When Tl3MoNF5 [P1, triclinic] (wavelength: 193) is calculated with HSE06 with independent particles, at long wavelengths, the n(0) (HSE06, IPA) is 1.93 and the long-wavelength birefringence in the independent-particle approximation with HSE06 bands is 0.204. Experimentally, MoO3 (Pnma) has a refractive index of 2.3. When molybdic anhydride [I23, cubic] (wavelength: 193) is calculated with HSE06 with independent particles, at long wavelengths, the n(0) (HSE06, IPA) is 2.29 and the long-wavelength birefringence in the independent-particle approximation with HSE06 bands is 0.000. When LaPdAuO4 [C2/c, monoclinic] (wavelength: 193) is calculated with HSE06 with independent particles, at long wavelengths, the n(0) (HSE06, IPA) is 2.39 and the long-wavelength birefringence in the independent-particle approximation with HSE06 bands is 0.222.